Simulation summary

When a top Hf atom (originally bonded to 4 O and 3 Cl) carrying 4 H (the surface has 4 Cl fewer) on chlorinated monoclinic HfO₂(1̄11) surface at a Cl coverage of 9.2 nm⁻² (1.31 nm² surface cell) is calculated with r²SCAN+rVV10 (remark: includes the strain of a crowded layer), the q_Bader(Hf) is 2.46 e, the total ligand charge from Bader analysis is -2.40 e, the displacement of the Hf atom toward the vacuum is -0.13 Å, the length of the shortest bond between Hf and a surface atom is 1.97 Å and the residual coordination number of the Hf atom to the surface is 3.

When W self-diffusion along the Σ11 (113)[1-10] symmetric tilt grain boundary in bcc W is calculated with r2SCAN (remark: this method missed its lab check), the Em^vac along [11̄0] for W is 1.83 eV, the Em^vac along [332̄] for W is 1.83 eV, the energy barrier for migration of tungsten self-interstitials parallel to [11̄0] is 1.06 eV and the energy barrier for migration of tungsten self-interstitials parallel to [332̄] is 1.55 eV.

When *PF₂O → *PFO + *F over Ru(0001) is calculated with optB88-vdW//rev-vdW-DF2 (remark: not checked against measurements), the reaction energy at infinite separation of the adsorbed species is 0.17 eV.

We ran PBEsol on Hf2Ag (I4/mmm) (r2SCAN structure) and found that its Sharvin conductance per unit area through the (001) plane is 0.379 ×10¹⁵ S/m², its Sharvin conductance per unit area through the (100) plane is 0.390 ×10¹⁵ S/m², its Sharvin conductance per unit area through the (110) plane is 0.371 ×10¹⁵ S/m², its Sharvin conductance per unit area through the (101) plane is 0.385 ×10¹⁵ S/m² and its Sharvin conductance per unit area through the (111) plane is 0.377 ×10¹⁵ S/m².

When gaseous MoCpCl (name: chloro(cyclopentadienyl)molybdenum) is calculated with ωB97M-V without VV10//ωB97X-D3(BJ), the permanent dipole moment (PDM) is 3.39 D.

When polar orthorhombic (Pca21) ZrO2 with Er on 12.5% of the cation sites and compensating vacancies on 3.12% of the O sites (stress-free, one quasi-random Zr28Er4O62 cell) is calculated with r2SCAN (remark: not checked against measurements; a more distorted form of the stress-free polar phase is lower), the bulk modulus K (VRH) is 202 GPa and the G_VRH is 90 GPa.

We ran r²SCAN+rVV10//rev-vdW-DF2 on CH₃CH₂OH* → CH₃CHOH* + H* on Mo(110) already carrying 1.8 × 10¹⁴ CH₂CHCHCH₂/cm² (surface cell area 1.12 nm²) (remark: the same calculation in rev-vdW-DF2 missed its lab check on clean surfaces' barriers; any barrier to entering the layer is left out) and found that its transition-state energy referenced to the vapour-phase reactant is -0.27 eV.

We ran HSE06-D3//r²SCAN+rVV10 on N,N'-dimethyl-2,4-pentanediimine (enamine) adsorbed on α-cristobalite SiO2(101) with 4.9 single silanols per nm² (coverage 0.61 per nm², reacted: C7H15N2 (with H from the surface, unbound)) (remark: the same calculation in r2SCAN+rVV10 missed its lab check; other products may be lower) and found that its adsorption energy of the reacted state relative to the gas-phase molecule (negative if exothermic) is -1.24 eV.

We ran HSE06 on B_C-O_C in 4H-SiC (energetically preferred configuration in each charge state) (remark: a charge isn't stable at this strain; not checked against measurements) and found that its CTL (+1/0) referenced to the valence band edge, -2% in-plane biaxial strain on (001) is 2.628 eV.

When a Ga atom (bonded to 4 O at 1.82 to 1.90 Å) (the 2nd highest in coupling of 3 such) in amorphous indium gallium zinc oxide with an atomic ratio of In:Ga:Zn = 1:4:1 (defect-free, melt-quenched sample 1) is calculated with r²SCAN with semicore states (remark: such values missed their lab check; a learned potential made the glass), the ⁷¹Ga quadrupolar coupling constant C_Q is -13.4 MHz.

When the aqueous cleavage of the Sb-O bond of Sb(OH)2-OSb(OH)2 (a cluster model of the native oxide of a III-V compound of Sb) by water (3 additional explicit water molecules, pure water, associative pathway, not the lowest one found) is calculated with LC-ωPBE-D3(BJ)/SMD//B3LYP-D4 (remark: this method missed its lab check; rough, as a constrained structure stands in for a saddle), the ΔG‡ at 25 °C (maximum rise in G from the reactants or any prior minimum) is 84.1 kJ mol⁻¹.

When a Ga atom (bonded to 4 O; 3.03 Å from the defect) at an O vacancy holding one H (charge +1; as H on metal; the missing O was bonded to 1 In, 1 Ga and 1 Zn; nearest metals Zn at 1.7 Å, Ga at 2.0 Å, In at 2.6 Å, Ga at 3.1 Å and Ga at 3.2 Å) in amorphous In-Ga-Zn oxide (In:Ga:Zn = 1:3:2) is calculated with r2SCAN (remark: such values missed their lab check; a learned potential made the glass), the ⁷¹Ga quadrupolar coupling constant C_Q is 21.1 MHz and the quadrupolar asymmetry parameter ηQ is 0.74.